Computed values

monoclinic SiGe in No. 8, [010]–[001] shear strain: +1.5%; PBE; reciprocal of the direction-averaged inverse hole effective mass: 0.142 m₀; E_strain: 0.790 meV/atom; shearing stress: 0.744 GPa